DFT results

According to HSE06 hybrid DFT, strontium aluminosilicate [C2/c] has a calculated direct gap E_g^dir of 6.60 eV and a calculated band gap with SOC of 6.58 eV.